First-principles data

[r2SCAN] monoclinic NH4B3O5 (space group #15): per-axis rms displacement of N atoms from equilibrium at 0 K = 0.072 Å, per-axis rms displacement of H atoms from equilibrium at 0 K = 0.145 Å, per-axis rms displacement of B atoms from equilibrium at 0 K = 0.051 Å, per-axis rms displacement of O atoms from equilibrium at 0 K = 0.054 Å